{"formula": "gaseous BaI", "case": "name: barium monoiodide", "xc": "ωB97M-V//ωB97X-D3(BJ)", "remark": "not checked against measurements; the ion may have a lower form; the neutral has a lower form", "adiabatic IP [eV]": 4.94}
{"formula": "gaseous Ni(MeCp)(allyl)", "case": "name: (allyl)(methylcyclopentadienyl)nickel", "xc": "r²SCAN-D4//ωB97X-D3(BJ)", "remark": "not checked against measurements", "adiabatic ionisation potential (AIP) for forming the rearranged cation [eV]": 7.17, "EA_adiab [eV]": 0.15}
{"formula": "gaseous WBr3", "case": "name: tungsten tribromide", "xc": "B2GP-PLYP-D3(BJ)//ωB97X-D3(BJ)", "remark": "not checked against measurements; a ground state's spin is unsure", "adiabatic IP [eV]": 7.82}
{"formula": "gaseous Co(CO)(NO)(PH3)", "case": "name: carbonyl(nitrosyl)(phosphine)cobalt", "xc": "CCSD(T)//ωB97X-D3(BJ)", "remark": "not checked against measurements", "adiabatic IP [eV]": 7.00, "vertical electron affinity [eV]": 0.77, "EA_adiab [eV]": 1.24, "vertical detachment energy (VDE) of the anion [eV]": 1.74}
{"formula": "gaseous CrO2Br", "case": "name: bromodioxochromium", "xc": "B2GP-PLYP-D3(BJ)//ωB97X-D3(BJ)", "remark": "not checked against measurements; the double hybrid and the other functionals disagree; spin-contaminated; a ground state's spin is unsure", "adiabatic IP [eV]": 8.86}
{"formula": "gaseous (CH3)2NCNCH(CH3)2", "xc": "ωB97M-V//ωB97X-D3(BJ)", "remark": "not checked against measurements", "adiabatic IP [eV]": 5.34}
{"formula": "gaseous TiO", "case": "name: titanium monoxide", "xc": "ωB97M-V//ωB97X-D3(BJ)", "adiabatic IP [eV]": 6.77}
{"formula": "gaseous RuS2", "case": "name: ruthenium disulfide", "xc": "B2GP-PLYP-D3(BJ)//ωB97X-D3(BJ)", "remark": "not checked against measurements; a ground state's spin is unsure", "adiabatic ionisation potential (AIP) for forming the rearranged cation [eV]": 8.41, "vertical electron affinity [eV]": 2.14, "EA_adiab [eV]": 2.30, "vertical detachment energy (VDE) of the anion [eV]": 2.62}
{"formula": "gaseous CHFClBr", "case": "name: bromochlorofluoromethane", "xc": "r²SCAN-D4//ωB97X-D3(BJ)", "adiabatic IP [eV]": 10.47}
{"formula": "gaseous MoCl(CO)4", "case": "name: tetracarbonylchloromolybdenum", "xc": "PBE0-D3(BJ)//ωB97X-D3(BJ)", "remark": "not checked against measurements; a ground state's spin is unsure", "adiabatic IP [eV]": 8.01}
{"formula": "gaseous Co(CO)", "case": "name: carbonylcobalt", "xc": "B2GP-PLYP-D3(BJ)//ωB97X-D3(BJ)", "remark": "this method's mean absolute error is over its lab check's limit", "adiabatic IP [eV]": 6.65}
{"formula": "gaseous B2(OH)4", "case": "name: tetrahydroxydiboron", "xc": "r²SCAN-D4//ωB97X-D3(BJ)", "remark": "the ion is at best metastable", "adiabatic IP [eV]": 9.13}